First-principles data

GGA-PBEsol predicts that the tetragonal MoNi8 (100) surface (I4/mmm) (14.9 Å film) (remark: doubtful: the cells may be in different spin or electronic states, so their differences needn't come from the stated change) has a work function of 4.94 eV.